First-principles data

cubic Ca1 Li2 Sn1 (space group Fm-3m) | r²SCAN | permittivity at 633 nm (ε1) 15 | permittivity at 633 nm (ε2) 11
W3Ni3C (space group Fd-3m) | r²SCAN | permittivity at 633 nm (ε1) -7.3 | permittivity at 633 nm (ε2) 31
orthorhombic Ga3 Pd5 (space group Pbam) | r²SCAN | permittivity at 633 nm (ε1) -6.7 | permittivity at 633 nm (ε2) 19
orthorhombic Ni2 Sc2 Sn3 (space group Cmcm) | r²SCAN | permittivity at 633 nm (ε1) 2.9 | permittivity at 633 nm (ε2) 18
rhombohedral N1 Sc2 (space group R-3m) | r²SCAN | permittivity at 633 nm (ε1) 0.68 | permittivity at 633 nm (ε2) 6.4
tetragonal Al1 Ga1 Pd1 Rh1 (space group P4mm) | r²SCAN | permittivity at 633 nm (ε1) -2.9 | permittivity at 633 nm (ε2) 8.9
rhombohedral S2 Sc1 Zr1 (space group R3m) | r²SCAN | permittivity at 633 nm (ε1) -8.2 | permittivity at 633 nm (ε2) 15
rhombohedral Sb2 Ta3 Ti3 (space group R32) | r²SCAN | permittivity at 633 nm (ε1) 3.9 | permittivity at 633 nm (ε2) 23